NiHfSi2(1 0 0) surface (Pmn21), 7.7 Å thick film / vdW-DF (remark: doubtful: it includes the strain energy of another functional's geometry) / surface energy 1.13 J/m²
Pt2GeSi(1 0 0) surface (Pmn21), 5.4 Å thick film / PET-OMat-S (machine-learned potential) / surface energy 1.18 J/m²
Ag2Mg(1 1 0) surface (C2/m), 11.9 Å thick film / DFT-LDA (remark: doubtful: it includes the strain energy of another functional's geometry) / surface energy 1.16 J/m²
Fe2Cr(0 0 1) surface (Fmmm), 11.8 Å thick film / PET-OMat-S (machine-learned potential) (remark: not the ground state) / surface energy 2.55 J/m²
VNb(0 1 0) surface (Cmmm), 18.6 Å thick film / SevenNet-l3i5 (machine-learned potential) / surface energy 1.71 J/m²
AlZn(11-20) surface (R-3m), 8.6 Å thick film / PBE+D3 (remark: doubtful: it includes the strain energy of another functional's geometry) / surface energy 1.15 J/m²
Cd(0 0 1) surface (I4/mmm), 10.1 Å thick film / PET-OMAD-S (machine-learned potential) / surface energy 0.89 J/m² [experimental value: Cd (phase not stated): mean surface energy = 0.67 J/m² (573 K)]
ferroelectric TaLiO3(11-20) surface (R3c), 7.6 Å thick film / CHGNet 0.3.0 (machine-learned potential) / surface energy 1.03 J/m²
high-temperature clinoenstatite (MgSiO3) (C2/c), (001) surface, 4.9 Å film / PET-OMat-S (machine-learned potential) / surface energy 1.03 J/m²
fluorite-type NiSi2(1 1 1) surface, 9.3 Å thick film / DFT (PBEsol) / surface energy 1.22 J/m²
Sn2STe (R-3m), (11-20) surface, 8.5 Å film / PET-OMAD-S (machine-learned potential) / surface energy 0.27 J/m²
Cu3Co(0 0 1) surface (Cmcm), 3.5 Å thick film / MACE-MPA-0 (machine-learned potential) / surface energy 1.63 J/m²
Hg3S2Te(11-20) surface (P3m1), 8.8 Å thick film / DFT (PBE) / surface energy 0.06 J/m²
TiP-type ZrAs(11-20) surface (P63/mmc), 5.7 Å thick film / DFT (PBEsol) / surface energy 1.64 J/m²
Al3P2As(1 0 0) surface (Imm2), 11.8 Å thick film / WC (remark: doubtful: it includes the strain energy of another functional's geometry) / surface energy 0.92 J/m²
Mg2CaSb2(0001) surface (P-3m1), 7.5 Å thick film / DFT (PBEsol) / surface energy 0.59 J/m²
Cu2Co(1 1 0) surface (I4/mmm), 5.2 Å thick film / MACE-MPA-0 (machine-learned potential) / surface energy 1.68 J/m²
NbZr2CN2(0 1 0) surface (Imm2), 6.8 Å thick film / r2SCAN meta-GGA / surface energy 1.51 J/m²
GeSiN2O (P21), (100) surface, 4.8 Å film / DFT (PBEsol) / surface energy 1.70 J/m²
rock salt ThN(0 0 1) surface (Fm-3m), 5.1 Å thick film / r²SCAN+rVV10 (remark: doubtful: it includes the strain energy of another functional's geometry) / surface energy 1.50 J/m²
Nb2TiN3(0 1 0) surface (Cmcm), 22.9 Å thick film / DFT (PBEsol) / surface energy 2.42 J/m²
Mo5As4 (I4/m), (110) surface, 20.3 Å film / r2SCAN meta-GGA (remark: doubtful: it includes the strain energy of another functional's geometry) / surface energy 1.06 J/m²
C7Si(11-20) surface (P3m1), 6.6 Å thick film / DFT (PBEsol) / surface energy 2.18 J/m²
ZnGaInO4(11-20) surface (R3m), 5.0 Å thick film / DFT (PBEsol) / surface energy 1.23 J/m²
costibite CoSbS(1 0 0) surface (Pmn21), 9.0 Å thick film / DFT (PBEsol) / surface energy 1.31 J/m²
3R-CaSi2(10-11) surface (R-3m), 19.4 Å thick film / revPBE / surface energy 0.88 J/m²
ZrHfN2(0 1 0) surface (C2/m), 7.9 Å thick film / vdW-DF-cx (remark: doubtful: it includes the strain energy of another functional's geometry) / surface energy 2.96 J/m²
ilmenite-type ZnTiO3 (R-3), (0001) surface, 18.8 Å film / DFT-LDA (remark: doubtful: it includes the strain energy of another functional's geometry) / surface energy 0.71 J/m²
chalcopyrite ZnSiP2 (I-42d), (110) surface, 3.8 Å film / r2SCAN meta-GGA / surface energy 0.79 J/m²
Zn5S2Se3(1 0 0) surface (I-4m2), 4.0 Å thick film / PET-OMAD-S (machine-learned potential) / surface energy 0.36 J/m²
zinc-blende GaP (F-43m), (110) surface, 15.4 Å film / PBE+D4 (remark: doubtful: it includes the strain energy of another functional's geometry) / surface energy 1.10 J/m² [experimental value: surface energy = 1.5 J/m² (single crystal, (110) face, indentation bend fracture)]
B3 BeTe(1 1 0) surface, 13.9 Å thick film / r²SCAN+D4 / surface energy 0.55 J/m²